First-principles data

HSE06 at r2SCAN's lattice run on monoclinic ZrO2 in P21/c, #14, H_{i}-O_{i} complex, charge -1, C1 symmetry, local vibrational mode: the 2nd highest of 3, a bend or wag of H across its bond to O finished: harmonic frequency = 1008 cm^-1